Calculated properties

| Formula | Symmetry | Method | Harmonic volumetric heat capacity at 298 K (r2SCAN+U) [MJ/(m³·K)] |
|---|---|---|---|
| Cr3O5 | C2/c, no. 15 | r2SCAN+U | 2.98 |